Task: estimate the r²SCAN result for a defect pair of Li on the Ga site and Li in an interstitial position in wurtzite GaN (lowest-energy configuration for each charge state) (remark: not checked against measurements).
Answer: lowest principal value of the elastic dipole (positive if it expands the crystal) (charge +1, Fermi level at the valence band top) 3.2 eV, middle principal value of the elastic dipole (positive if it expands the crystal) (charge +1, Fermi level at the valence band top) 7.4 eV and highest principal value of the elastic dipole (positive if it expands the crystal) (charge +1, Fermi level at the valence band top) 9.7 eV

Q: What does GGA-PBEsol give for S diffusing along the (11-21)[1-100] STGB of hcp Ru (remark: the same calculation in r2SCAN missed its lab check)?
A: The segregation energy from its most stable site in bulk Ru (negative if bound) is -1.41 eV.